With r²SCAN+rVV10, we obtain for the (001) surface of GeS2 (P42/nmc) a surface formation energy of 0.13 J/m². With r²SCAN+rVV10, we obtain for a (001) slab of monoclinic C₁₄H₂₄ (C2/m) a surface formation energy of 0.05 J/m². With DFT (PBEsol), we obtain for a (011̄1) slab of trigonal Ni₂Be₃Si (P3̄m1) (spin polarisation off) a surface formation energy of 1.98 J/m². With r²SCAN+U, we obtain for a (011̄) slab of rhodonite (manganese metasilicate) (P1̄) a surface formation energy of 0.68 J/m². With r2SCAN meta-GGA, we obtain for a (213) slab of tetragonal Ge₃As₄ (I4̄2m) a surface formation energy of 0.66 J/m². Calculations on a (101̄1) slab of trigonal BaGa₂O₄ (barium gallate) (P3̄1m) with r2SCAN meta-GGA yield a surface formation energy of 1.02 J/m². With r²SCAN+rVV10, we obtain for a (0001) slab of rhombohedral LiY₃MgAs₄ (R3m) a surface formation energy of 0.96 J/m². With r2SCAN meta-GGA, we obtain for a (101) slab of tetragonal Ag₂CuTaS₄ (P4̄2m) a surface formation energy of 0.47 J/m². Calculations on a (001) slab of tetragonal Rb₂GaAlSn₄ (I4̄2d) with r2SCAN meta-GGA yield a surface formation energy of 0.34 J/m². Calculations on a (100) slab of tetragonal CaNd₃Te₄ (I4/mmm) with r2SCAN meta-GGA yield a surface formation energy of 0.41 J/m². With r²SCAN+rVV10, we obtain for a (101̄1) slab of trigonal AlSb₃ (P3m1) (remark: may be polar) a surface formation energy of 0.42 J/m². Calculations on a (031) slab of orthorhombic MnNi₂Ge₃ (Pnma) with r2SCAN meta-GGA yield a surface formation energy of 1.27 J/m². Calculations on a (110) slab of half-Heusler NbIrGe with r2SCAN meta-GGA yield a surface formation energy of 2.47 J/m². With r²SCAN+U, we obtain for a (112̄3) slab of rhombohedral SrBiFeTiO₆ (R3) a surface formation energy of 1.09 J/m². With r²SCAN+rVV10, we obtain for the (10-2) surface of TlI2 (P21/c) a surface formation energy of 0.17 J/m². With r²SCAN+rVV10, we obtain for the (0001) surface of Ge3Sb4Te3 (R3m) a surface formation energy of 0.22 J/m².